| Compound | Space group | System | Theory | Result |
|---|---|---|---|---|
| Ga2TeSe | R3m | -2.25% biaxial strain in the (0001) plane, other dimensions held | PBE+D3(BJ) | lowest ω_opt(Γ) (< 0 if imaginary) 50.05 1/cm |
| ordered Sn0.25Si0.75O2 | P3 | - | DFT-PBEsol | lowest ω_opt(Γ) (< 0 if imaginary) -68.59 1/cm |
| ordered CuIn0.5Ga0.5O2 | P-3m1 | under uniaxial strain of -1.2% in the [1-100] direction | MACE-MPA-0 (machine-learned potential) | lowest ω_opt(Γ) (< 0 if imaginary) 44.18 1/cm |
| ScBiAl2O6 | I-42m | - | MACE-MPA-0 (machine-learned potential) | lowest ω_opt(Γ) (< 0 if imaginary) -236.5 1/cm |
| ScPb2NbO6 | Amm2 | +2% biaxial strain in the (001) plane, other dimensions held | DFT-PBEsol | lowest ω_opt(Γ) (< 0 if imaginary) 38.76 1/cm; one-third of the trace of the high-frequency dielectric tensor 6.148; n∞ (orientational average) 2.480 |
| CdHgZnS3 | P3m1 | biaxially strained by -3.6% in the (0001) plane, cell otherwise fixed | DFT-PBEsol | lowest ω_opt(Γ) (< 0 if imaginary) 16.04 1/cm |
| ordered HgSe0.5Te0.5 | P3m1 | same cell size and shape as Cd2SeTe | MACE-MPA-0 (machine-learned potential) | lowest ω_opt(Γ) (< 0 if imaginary) 24.49 1/cm |
| ZnSiN2 | P-6m2 | - | PET-OMAD-S (machine-learned potential) | lowest ω_opt(Γ) (< 0 if imaginary) -395.9 1/cm |
| WPt | P4/mmm | -4.5% uniaxial strain along [110] | DFT-PBE | lowest ω_opt(Γ) (< 0 if imaginary) 83.04 1/cm |
| ordered Mg0.5Zn0.5Al2Te4 | F-43m | - | DFT-PBEsol | lowest ω_opt(Γ) (< 0 if imaginary) 53.09 1/cm; optical birefringence (extraordinary minus ordinary) 0.000 |
| gray As | R-3m | under uniaxial strain of -1.2% in the [1-100] direction | PBE+D3(BJ) | lowest ω_opt(Γ) (< 0 if imaginary) 164.4 1/cm |
| ScBN2 | P3m1 | - | PET-OMAD-S (machine-learned potential) | lowest ω_opt(Γ) (< 0 if imaginary) 104.0 1/cm |